First-principles data

Crystal; System; Theory; Remark; Result
(CH3)2NNH2-based thermal ALD of iridium on Ir(111) from the acetylacetonate precursor Ir(C2H4)2(acac); doses: 10 Pa for 2 s then 100 Pa for 10 s, with 5 s purges, acac: acetylacetonate; a mean-field microkinetic model on optB88-vdW//rev-vdW-DF2 (worse than guessing on published processes); "this model missed its lab check; the model has no sink for the precursor's carbon, so any that stays limits growth; unlimited, CVD-like growth from an endless supply of gas, with solid C favoured"; net growth per cycle (GPC) of Ir at 400 °C 4.9 atoms/nm²
thermal atomic layer deposition of IrSi on the silicon-terminated (011) surface of IrSi (lattice constants b < a < c) from Ir(acac)(CO)2 followed by Si2H6; doses: 10 Pa for 2 s then 100 Pa for 10 s, with 5 s purges, acac: acetylacetonate; a mean-field microkinetic model on optB88-vdW//rev-vdW-DF2 (worse than guessing on published processes); "this model missed its lab check; growth from the precursor alone may be false; the precursor already loosens a ligand as it lands; the model has no sink for the precursor's carbon, so any that stays limits growth; saturation is unsure, as dense layers rebuild the surface; self-limited growth, off the film's composition, with solid SiO2 favoured; the amount may depend on the film's assumed reach"; "net growth per cycle (GPC) of Ir at 400 °C 27 atoms/nm²; net growth per cycle (GPC) of Si at 400 °C 46 atoms/nm²"